DFT results

In2NbVO8 (I-4)
functional: r²SCAN
V/N: 11 Å³ per atom

orthorhombic Tl2RbF7(1 0 0) surface (Cmmm), slab thickness = 6.9 Å
functional: PBEsol
calculated band gap: 2.4 eV

tetragonal GaAg2BO4 (I-4)
functional: r2SCANh
calculated max. energy gap near E_F: 1.743 eV
calculated energy of the lowest unoccupied state relative to the highest occupied state: 1.743 eV

CsRbK4Br6 (C2/m)
functional: PET-MAD-S 1.6 (machine-learned potential)
ΔE_f: -2.1 eV per atom